Simulation summary

[r²SCAN+rVV10] orthorhombic CaSr₃Te₄ (#65): tellurium 5s occupation number per atom = 1.8, centroid of the occupied Te 5s PDOS (E_VBM = 0) = -9.81 eV, tellurium 5p occupation number per atom = 5.4, centroid of the occupied Te 5p PDOS (E_VBM = 0) = -1.38 eV
[r²SCAN] monoclinic TlKGe₂O₆ (#15): potassium 3p occupation number per atom = 6.0, centroid of the occupied K 3p PDOS (E_VBM = 0) = -10.71 eV, thallium 6s occupation number per atom = 0.7, centroid of the occupied Tl 6s PDOS (E_VBM = 0) = -5.31 eV, thallium 6p occupation number per atom = 0.7, centroid of the occupied Tl 6p PDOS (E_VBM = 0) = -2.99 eV
[r²SCAN] tetragonal Zn₂Au₄La (#139): zinc 3d occupation number per atom = 10, centre of gravity of the occupied Zn 3d states with respect to the Fermi energy = -7.61 eV
[r²SCAN] triclinic Rb₂B₄O₅(OH)₄·H₂O (#2): rubidium 4p occupation number per atom = 6.0, centroid of the occupied Rb 4p PDOS (E_VBM = 0) = -8.33 eV, hydrogen 1s occupation number per atom = 0.4, centroid of the occupied H 1s PDOS (E_VBM = 0) = -6.17 eV, boron 2p occupation number per atom = 1.1, centroid of the occupied B 2p PDOS (E_VBM = 0) = -4.74 eV
[r²SCAN] orthorhombic Pd₂NiSb₂ (#72): antimony 5p occupation number per atom = 3.3, centre of gravity of the occupied Sb 5p states with respect to the Fermi energy = -3.85 eV
[r²SCAN] ScMgTi2N (P4/mmm): scandium 3d occupation number per atom = 2.0, centre of gravity of the occupied Sc 3d states with respect to the Fermi energy = -1.71 eV, titanium 3d occupation number per atom = 2.9, centre of gravity of the occupied Ti 3d states with respect to the Fermi energy = -1.58 eV, nitrogen 2p occupation number per atom = 4.2, centre of gravity of the occupied N 2p states with respect to the Fermi energy = -4.94 eV
[r²SCAN+U] triclinic V₁₆Bi₃O₃₂ (#1): oxygen 2p occupation number per atom = 4.9, centroid of the occupied O 2p PDOS (E_VBM = 0) = -4.51 eV
[r²SCAN+U] monoclinic Cr₄NiZnO₈ (#8): oxygen 2p occupation number per atom = 5.1, centroid of the occupied O 2p PDOS (E_VBM = 0) = -3.83 eV
[r²SCAN] Co4AlGe3 (R3): germanium 4p occupation number per atom = 2.9, centre of gravity of the occupied Ge 4p states with respect to the Fermi energy = -4.95 eV
[r²SCAN+rVV10] CsAg2TcCl8 (P-1): chlorine 3p occupation number per atom = 5.4, centroid of the occupied Cl 3p PDOS (E_VBM = 0) = -2.77 eV
[r²SCAN] orthorhombic AlGa₁₄In (#38): indium 5s occupation number per atom = 1.1, centre of gravity of the occupied In 5s states with respect to the Fermi energy = -4.93 eV, indium 5p occupation number per atom = 1.8, centre of gravity of the occupied In 5p states with respect to the Fermi energy = -4.56 eV, gallium 4s occupation number per atom = 1.2, centre of gravity of the occupied Ga 4s states with respect to the Fermi energy = -5.17 eV
[r²SCAN] rhombohedral Al₆Au₁₂Ba (#166): barium 5p occupation number per atom = 6.0, centre of gravity of the occupied Ba 5p states with respect to the Fermi energy = -13.72 eV, gold 5d occupation number per atom = 9.7, centre of gravity of the occupied Au 5d states with respect to the Fermi energy = -5.08 eV, aluminum 3p occupation number per atom = 2.5, centre of gravity of the occupied Al 3p states with respect to the Fermi energy = -4.14 eV
[r²SCAN] tetragonal CrTi₂Si₂ (#127): titanium 3d occupation number per atom = 3.0, centre of gravity of the occupied Ti 3d states with respect to the Fermi energy = -2.09 eV, chromium 3d occupation number per atom = 5.2, centre of gravity of the occupied Cr 3d states with respect to the Fermi energy = -1.90 eV, silicon 3p occupation number per atom = 3.0, centre of gravity of the occupied Si 3p states with respect to the Fermi energy = -3.72 eV
[r²SCAN+U] triclinic CuLi₆B₄O₁₀ (#2): copper 3d occupation number per atom = 9.2, centroid of the occupied Cu 3d PDOS (E_VBM = 0) = -3.18 eV, boron 2p occupation number per atom = 1.1, centroid of the occupied B 2p PDOS (E_VBM = 0) = -4.98 eV, oxygen 2p occupation number per atom = 5.1, centroid of the occupied O 2p PDOS (E_VBM = 0) = -3.24 eV
[r²SCAN+U] monoclinic V₄CrFeO₁₂ (#5): oxygen 2p occupation number per atom = 4.8, centroid of the occupied O 2p PDOS (E_VBM = 0) = -3.91 eV
[r²SCAN+rVV10] wurtzite AlSb: aluminum 3p occupation number per atom = 1.9, antimony 5s occupation number per atom = 1.4, centroid of the occupied Sb 5s PDOS (E_VBM = 0) = -9.56 eV, antimony 5p occupation number per atom = 3.6, centroid of the occupied Sb 5p PDOS (E_VBM = 0) = -2.67 eV
[r²SCAN] monoclinic InNiLa₄ (#11): indium 5s occupation number per atom = 1.2, centre of gravity of the occupied In 5s states with respect to the Fermi energy = -5.25 eV, indium 5p occupation number per atom = 2.2, centre of gravity of the occupied In 5p states with respect to the Fermi energy = -1.19 eV
[r²SCAN] hexagonal Pd₆SrGe₄ (#187): palladium 4d occupation number per atom = 9.3, centre of gravity of the occupied Pd 4d states with respect to the Fermi energy = -3.66 eV, germanium 4s occupation number per atom = 1.5, centre of gravity of the occupied Ge 4s states with respect to the Fermi energy = -9.15 eV, germanium 4p occupation number per atom = 2.8, centre of gravity of the occupied Ge 4p states with respect to the Fermi energy = -3.91 eV
[r²SCAN] rhombohedral AlAg₂Ca (#166): silver 4d occupation number per atom = 9.8, centre of gravity of the occupied Ag 4d states with respect to the Fermi energy = -5.39 eV, aluminum 3p occupation number per atom = 3.0, centre of gravity of the occupied Al 3p states with respect to the Fermi energy = -2.34 eV
[r²SCAN] tetragonal Al₄Pt₃MgSr₂ (#115): platinum 5d occupation number per atom = 9.2, centre of gravity of the occupied Pt 5d states with respect to the Fermi energy = -3.62 eV, aluminum 3p occupation number per atom = 2.4, centre of gravity of the occupied Al 3p states with respect to the Fermi energy = -2.81 eV
[r²SCAN] Nb3GaC2 (P63/mmc): niobium 4d occupation number per atom = 4.0, centre of gravity of the occupied Nb 4d states with respect to the Fermi energy = -3.64 eV, gallium 4s occupation number per atom = 1.1, centre of gravity of the occupied Ga 4s states with respect to the Fermi energy = -6.50 eV, gallium 4p occupation number per atom = 2.1, centre of gravity of the occupied Ga 4p states with respect to the Fermi energy = -3.07 eV
[r²SCAN+U] VOF (P21/c): vanadium 3d occupation number per atom = 3.1, centroid of the occupied V 3d PDOS (E_VBM = 0) = -2.43 eV, oxygen 2p occupation number per atom = 4.9, centroid of the occupied O 2p PDOS (E_VBM = 0) = -4.39 eV, fluorine 2p occupation number per atom = 5.7, centroid of the occupied F 2p PDOS (E_VBM = 0) = -6.53 eV
[r²SCAN] orthorhombic Ni₅Ca₂Sb₃ (#36): nickel 3d occupation number per atom = 9.0, centre of gravity of the occupied Ni 3d states with respect to the Fermi energy = -1.77 eV, antimony 5s occupation number per atom = 1.6, centre of gravity of the occupied Sb 5s states with respect to the Fermi energy = -10.37 eV, antimony 5p occupation number per atom = 4.1, centre of gravity of the occupied Sb 5p states with respect to the Fermi energy = -3.87 eV
[r²SCAN] monoclinic Au₅Pd₂Mn₂ (#9): manganese 3d occupation number per atom = 5.4, centre of gravity of the occupied Mn 3d states with respect to the Fermi energy = -3.58 eV, palladium 4d occupation number per atom = 9.5, centre of gravity of the occupied Pd 4d states with respect to the Fermi energy = -2.67 eV, gold 5d occupation number per atom = 9.7, centre of gravity of the occupied Au 5d states with respect to the Fermi energy = -4.73 eV